## freestanding Hf₀.₅Zr₀.₅O₂ membrane with (101) faces and 8 cation layers, derived from the polar oIII polymorph (Pca2_1), polar along c, Hf and Zr ordered in alternate layers, after adsorption of 2 H₂O on each face of the 37 Å² cell
r²SCAN+rVV10 results
remark: not checked against measurements; it may have no barrier to the lower form; only metastable
mean cation Bader charge in cation layer 7 (counted from the polarization's positive face): 2.69 e
mean cation Bader charge in cation layer 8 (counted from the polarization's positive face): 2.67 e